Computed values

We ran LDA on Bi3AlO [Pm-3m] and found that its electronic DOS in a window of about ±0.2 eV centered on the Fermi energy is 0.611 states/eV per atom, its c11 is 109.6 GPa, its c12 is 49.22 GPa and its c44 is -7.73 GPa.

We ran r²SCAN on GaIn2Co3Sc6 [Cmmm] and found that its net magnetization is 0.2 Bohr magnetons per atom.

When Ir4P4Te3S [R3] is calculated with HSE06, the calculated direct gap Eg,dir is 2.195 eV.

We ran r²SCAN on Mg2LaSi2 [I4/mmm] and found that its ρλ product along [001] is 7.769 10⁻¹⁶ Ω m².

We ran PET-OMat-S+D3(BJ) (machine-learned potential) on Al3Ga2As5 [R3m] and found that its c44 is 35.37 GPa, its ν_VRH is 0.262, its Vickers hardness (empirical model) is 6.031 GPa, its longitudinal sound velocity vl (polycrystalline) is 5.349 km s⁻¹, its isotropic aggregate VS is 3.039 km s⁻¹ and its elastic-constant Debye temperature TD is 354.5 K.

We ran PET-OMAD-S (machine-learned potential) on Mo2LaSi2C [P4/mmm] and found that its c44 is 79.53 GPa, its ν_VRH is 0.263, its longitudinal sound velocity vl (polycrystalline) is 6.368 km s⁻¹, its isotropic aggregate VS is 3.614 km s⁻¹ and its elastic-constant Debye temperature TD is 474.7 K.

When CsRbInGaO4 [I-4] (at 9 GPa) is calculated with PBEsol (remark: doubtful: two programs disagree under PBEsol), the refractive index difference ne − no is -0.068.

When AgMg2AlS4 [I-42m] is calculated with HSE06, the calculated direct gap Eg,dir is 3.758 eV and the orientationally averaged effective hole mass (harmonic average) is 1.642 m₀.